DFT results

According to r2SCAN, an O atom (bonded to 1 In, 1 Ga and 2 Zn; 2.59 Å from the defect) at an O vacancy holding one H (charge -1; as H on metal; the missing O was bonded to 1 Ga and 2 Zn; nearest metals In at 1.6 Å, In at 1.8 Å, Zn at 1.9 Å, Zn at 3.5 Å and In at 3.6 Å) in amorphous mixed oxide of indium, gallium and zinc in the atomic proportions 5:1:3 (remark: not checked against measurements; a learned potential made the glass; it may ionize in a larger cell; metals trap two of the electrons, and in HSE06 such forms are almost never as stable as charge +1; without the cell's charged background, about 0.2 eV higher per unit of positive charge; with the core hole its sign may differ) has an initial-state O 1s binding-energy shift (relative to its element's mean in the defect-free film) of -0.14 eV and an initial-state O 1s binding-energy shift (relative to the same atom without the defect) of -0.06 eV.
At the PBEsol + Landauer transport level, the asymmetric 45.0° grain boundary (4 -4 1)/(-1 -14 10) (Σ99) in CsCl-type NiAl (remark: the same calculation in r2SCAN missed its lab check on pure metals' clean boundaries; a form of nearly equal energy has another resistance) shows a specific resistance of 0.723 fΩ m², a mean electron reflection probability (incident from the (4 -4 1) grain) of 43.2 %, a mean electron reflection probability (incident from the (-1 -14 10) grain) of 42.6 % and a Landauer conductance per area of 0.5936 ×10¹⁵ S/m².
According to ωB97X-D3(BJ), the gas-phase protolysis SiH2I2 + CH3OH → SiH2IOCH3 + HI has a Si-I distance (reacting bond in the first reactant) of 2.41 Å, a Si-I Mayer bond order (reacting bond in the first reactant) of 1.18, a Hirshfeld charge on the Si in the first reactant of 0.24 e, a H-O distance (reacting bond in the second reactant) of 0.96 Å and a H-O Mayer bond order (reacting bond in the second reactant) of 0.98.
According to LAK, tetragonal V$_2$H [I4$_1$/amd, tetragonal] (r2SCAN structure) has a product ρλ of resistivity and mean free path (constant mean free path, along a) of 6.98 ×10⁻¹⁶ Ω m², a product ρλ of resistivity and mean free path (constant mean free path, along c) of 10.3 ×10⁻¹⁶ Ω m² and a product ρλ of resistivity and mean free path (constant mean free path, from the conductivity's mean over directions) of 7.82 ×10⁻¹⁶ Ω m².
At the rev-vdW-DF2 level, Cp adsorbed on Mo(110) precovered with 11.4 O per nm² (1.75 nm² cell) (remark: this method missed its lab check on clean surfaces; the layer has a lower arrangement that the search missed; the clean surface's cell may differ in width) shows a change in adsorption energy from the clean surface (positive if weaker) of 0.93 eV.
According to ωB97X-D3(BJ), an intermediate of the gas-phase ligand exchange RuCp2 + AlCl3 → RuCpCl + AlCpCl2 (singlet, with both the old and the new bonds) has a Al-C distance (bond that the reaction forms) of 2.05 Å and a Al-C Mayer bond order (bond that the reaction forms) of 0.87.
According to HSE06 at r2SCAN's lattice, Na on Cu's site next to interstitial H in Cu2O [Pn-3m] (charge 0, C1 but nearly Cs symmetry) has a mean distance from H to 3 Cu neighbours (for the defect's H) of 1.769 Å.
At the HSE06 level, an N vacancy near the SiO$_2$/polar-GaN interfaces (3.9 Å into the GaN from interface 1, the Ga face, (0001), of GaN against SiO2, at a site bonded to 4 Ga) (remark: one site in one model; this method missed its lab check) shows a vertical level above valence band of GaN (charge +1 to 0) of 3.53 eV, a relaxation energy after the vertical transition (charge +1 to 0) of 0.64 eV, a vertical level above valence band of GaN (charge 0 to +1) of 2.12 eV, a relaxation energy after the vertical transition (charge 0 to +1) of 0.77 eV and a mass-weighted displacement ΔQ between the charge states (+1/0) of 3.2 amu^½ Å.
According to HSE06 + transition-state theory with a kT/h prefactor, O-vacancy defect near the interface of an amorphous HfO$_2$ film on amorphous InGaZnO$_4$ (1.0 Å into the amorphous InGaZnO4 from interface 1, total charge +1, reaction: H in the O vacancy → the vacancy + H on a nearby anion) (remark: one path at one site in one model; may include a change elsewhere in the stack; not checked against measurements) has a log10 of the zero-point-corrected forward rate per second (at 125 °C) of 5.8 and a log10 of the zero-point-corrected forward rate per second (at 400 °C) of 8.9.
According to transition-state theory on optB88-vdW//r2SCAN+rVV10, tetrakis(dimethylamido)hafnium adsorbed on a full inhibitor layer of hexafluoroacetylacetone (enol) (bound by Hhfac → C5HO2F6* + ½ H2; 2.0 per nm²) on clean W(110) surface (1.48 nm² cell, gas at 10 Pa) (remark: not checked against measurements; with estimated vibrations) has a log10 of the equilibrium fractional coverage by the intact molecule, ignoring reactions (250 °C) of -4.6.
According to HSE06 ΔSCF on r2SCAN geometries, the nearest metal to an H on metal at an O vacancy holding one H (charge +1) in amorphous mixed oxide of indium, gallium and zinc in the atomic proportions 3:2:1 (remark: not checked against measurements; a learned potential made the glass; some sites include a lasting rearrangement of the glass) has a scatter (1σ) of the core-level In 3d binding-energy shift (over 5 sites where that is In) of 0.38 eV.
According to r2SCAN, a niobium interstitial (Nb$_{\mathrm{i}}$) in c-Si (net spin 2 μB at charge +1 and 1 μB at charge 0) (remark: from an extrapolated curve; such barriers missed their lab check, and real ones can be far lower) has a classical capture barrier from the configuration-coordinate curves (electron capture at charge +1) of 0.62 eV and a classical capture barrier from the configuration-coordinate curves (hole capture at charge 0) of 0.28 eV.